Q: What does RPA+rSE@PBEsol//r²SCAN+rVV10 give for H$_{2}$O on a β-Si$_{3}$N$_{4}$(0001) substrate with NH$_{2}$ and NH areal densities of 6.0 and 6.0 nm⁻², respectively (molecular adsorption, coverage 0.67 nm⁻²) (remark: not checked against measurements)?
A: The adsorption energy (negative if bound) is -0.51 eV.

Task: estimate the HSE06-D3//r²SCAN+rVV10 result for BF3 adsorbed on bare α-quartz SiO2(0001), closed by siloxane bridges (coverage 0.70 per nm², intact) (remark: not checked against measurements).
Answer: adsorption energy (negative if bound) -0.24 eV